Crystal  System  Functional  Remark  Energy of the segregated solute minus that of the solute on a substitutional site in bulk Mo [eV]
bcc Mo Σ13 (431)[-111] symmetric tilt grain boundary containing Zr  solute at the most compressed Mo site of the GB, 1 atom per 1.01 nm²  r2SCAN  this method missed its lab check  0.57